## Fe$_{2}$NiCu (P4/mmm)
r2SCAN results
net moment: 1.63 μB/atom

## Au$_{2}$AgGa (Pmmn)
r2SCAN results
energy of formation: -0.07 eV/atom

## Cu$_{3}$InO$_{6}$ (R-3)
r2SCAN results
volume: 11.1 Å³/atom

## Ge$_{2}$B$_{2}$O$_{7}$ (P-1)
r2SCAN results
density: 4.67 g/cm³
cohesive energy: 5.68 eV/atom